DFT results

| compound | case | functional | remark | log10 k_fwd (s⁻¹) at 200 °C | log10 k_fwd (s⁻¹) at 300 °C | log10 k_fwd (s⁻¹) at 400 °C |
|---|---|---|---|---|---|---|
| surface reaction N₂H₄(ads) → 2 NH₂(ads) on Mo(321) with CH₂CHCH₂ preadsorbed at a coverage of 2.7 nm⁻² | 1.11 nm² cell | harmonic transition-state theory on optB88-vdW//rev-vdW-DF2 | the same calculation in rev-vdW-DF2 missed its lab check on clean surfaces' barriers; the layer rearranges into a higher form than its reference, and a lower one may exist | 13.0 | 13.1 | 13.1 |